M'-LuTaO4 in P2/c, at 300 K by r²SCAN -> lattice heat conductivity 4.8 W m⁻¹ K⁻¹, isotopically pure κph 4.8 W m⁻¹ K⁻¹, lattice thermal conductivity at a crystallite size of 100 nm 3.7 W m⁻¹ K⁻¹, thermal diffusivity of the lattice 1.8 mm²/s, constant-volume heat capacity 2.65 MJ/(m³ K), heat-capacity-weighted anharmonic linewidth (% of frequency) 2.3